Calculated properties

crystal & space group & method & remark & energy of mixing from SiO2 and SnO2 in the P6422 structure [meV/atom] \\
\hline
SnSi$_2$O$_6$ & #21 & r²SCAN & doubtful: the cell and its end members may not have kept one structure & 3.000 \\